At the r²SCAN level, Ni₄ZrAs₂ in P4₂/mnm, no. 136 shows a formation energy from the elements of -0.6 eV atom⁻¹.
At the r²SCAN level, Ga₃Co₂Th in P6/mmm, no. 191 shows an intermediate-to-maximum principal plasma frequency ratio of 1, a fraction of incident solar radiation absorbed by a flat surface of 46 %, a daylight transmittance at a film thickness of 200 nm of 0.00 %, a plasmonic quality factor −ε1/ε2 at 555 nm of 0.02, a reflectivity at 555 nm of 49 % and a ΔR between polarizations at 555 nm of 9 points.
At the r²SCAN+U level, Cu2Ta2O7 in C2/c shows a cell volume per atom of 14 Å3/atom.
At the PBEsol against the same mixture relaxed again level, LaMgCu2 in P63/mmc (compare: mixture) shows an energy above the competing phase assemblage at the GGA-PBEsol level of 24 meV per atom.
At the r²SCAN level, Sc₇NCl₁₂ in R3̄, no. 148 shows a calculated density of 2.94 g/cm³, an E_compound − E_competing phases of 0 meV per atom, a cohesive energy Ec of 4.66 eV atom⁻¹ and a N(EF) of 0.16 per eV per atom.
According to G0W0's levels and their symmetry (from r²SCAN, with HSE06's spin-orbit coupling), RuTiSi in Pnma, no. 62 (start: r²SCAN) has a G₀W₀ margin of the topological class of 0.38 eV and an E_inv (G0W0, negative for inverted bands) of 0.38 eV.
At the G0W0 from r²SCAN level, AgGaSnSe4 in I-4 (start: r²SCAN) shows a lowest direct QP gap from one-shot GW starting from r2SCAN of 2.01 eV and an Eg,dir − Eg (G0W0 on r2SCAN) of 0.00 eV.
At the r²SCAN level, Ta₄C₃ in R3m, no. 160 shows a bulk modulus K of 299 GPa.
According to HSE, HfAsTe in Immm has a cutoff MFP giving half of the total lattice thermal conductivity at room temperature by the BTE with the HSE06 hybrid functional of 44.3 nm and a relative contribution of four-phonon processes to the scattering of heat-carrying modes at room temperature, from the Boltzmann transport equation with HSE06 of 5.9 %.
According to r²SCAN, the (001) surface of Ag5Sn3 in Cmcm has a surface energy γ of 0.5 J m⁻².
According to r²SCAN+rVV10, Sr₂SbH in P4/nmm, no. 129 has a bulk modulus K of 39 GPa.
At the r²SCAN level, In₅Cd₅Mg₂ in C2/m, no. 12 shows a formation energy from the elements of 0.0 eV atom⁻¹.
According to r²SCAN, calcio-olivine (Ca₂SiO₄) has a static k value of 8.
According to phonons alone in r²SCAN, at 300 K, Sc4PdZn3 in P4/mmm has a r2SCAN electron mean free path at room temperature, including any spin-orbit correction of 4.9 nm and a resistivity due to electron-phonon scattering at room temperature of 25.00 micro-ohm cm.
According to r²SCAN, Ti2C in Fd-3m has a modulus of rigidity of 80 GPa and a Young's modulus of 203 GPa.
According to r²SCAN, NaRb₁₂ in Im3̄, no. 204 has a calculated density of 1.48 g/cm³, an E_compound − E_competing phases of 24 meV per atom, a cohesive energy Ec of 0.75 eV atom⁻¹ and a N(EF) of 0.90 per eV per atom.
At the HSE level, Sr3MoO6 in R-3 shows a computed smallest direct band-gap energy Eg,dir of 4.01 eV, a calculated density of 4.77 g/cm³ and an E_compound − E_competing phases of 7 meV per atom.
At the r²SCAN level, calcium ferrite-type CaAl2O4 in Pnma (remark: the crystal is unstable) shows a negative of the reaction energy with ice of 0.72 eV per molecule.
According to r²SCAN+U, orthorhombic FeLaO₃ in Pnma, no. 62 has a calculated density of 6.60 g/cm³ and an E_compound − E_competing phases of -80 meV per atom. In experiments on it, the density is 6.656 g/cm³ (orthorhombic perovskite, Pbnm setting, X-ray density).
According to r²SCAN, Ir₅TiSc₂B₂ in P4/mbm, no. 127 has an intermediate-to-maximum principal plasma frequency ratio of 0.15, a fraction of incident solar radiation absorbed by a flat surface of 47 %, a daylight transmittance at a film thickness of 10 nm of 19 %, a plasmonic quality factor −ε1/ε2 at 633 nm of 0.00, a reflectivity at 633 nm of 51 % and a ΔR between polarizations at 633 nm of 3 points.
According to r²SCAN, the (110) surface of HfZr7 in Immm has an E_vac − EF of 3.6 eV.
According to r²SCAN, BaSiO3 in P-1 has a computed energy gap of 4.9 eV.
According to r²SCAN+rVV10, Bi₄Mg₅Ba in P3̄m1, no. 164 has a computed energy gap of 0.6 eV.
According to Boltzmann equation in the hybrid HSE06, with Li's mass set to 108, chalcopyrite GaLiTe₂ (temperature: 300, mass of: Li, mass: 108.0) has a κC/(κP + κC) at room temperature (phonon BTE, HSE06, mass substitution on one element) of 2.88 %, a four-phonon scattering fraction for heat-carrying phonons at room temperature (BTE, HSE06, one element's mass changed) of 13.9 %, a 50% heat accumulation mean free path Λ50 at room temperature from the Boltzmann transport equation (HSE06, mass substitution on one element) of 98.7 nm, an a-axis lattice thermal conductivity at room temperature (BTE, HSE06, atomic mass of one element modified) of 2.55 W/(m·K), a lattice thermal conductivity along the b axis at room temperature from the Boltzmann transport equation in HSE06 with the atomic mass of one element changed of 2.55 W/(m·K) and a c-axis κL at room temperature (HSE06, phonon BTE, one element's mass modified) of 3.11 W/(m·K).